SCAN run on kotulskite (PdTe) [P6_3/mmc, No. 194] finished: density of states N(E) averaged over approximately E_F ± 0.2 eV = 0.494 states/eV per atom, mean Fermi velocity ⟨v_F⟩ = 6.111 10⁵ m/s
HSE03 run on Co2CrGaO6 [R3, No. 146], ε_biax = +1.6% in the (0001) plane, all other strains zero finished: max. atomic spin moment m_s = 2.835 μ_B, median of the energy distribution of optical transitions = 4.227 eV
rVV10 run on C8H10FNO [P-1, No. 2] finished: electron band mass = 3.44 m0
PET-OMat-S (machine-learned potential) run on CdZr2Mo [P4/mmm, No. 123] (remark: without LO-TO splitting) finished: top zone-centre optical mode = 202 cm-1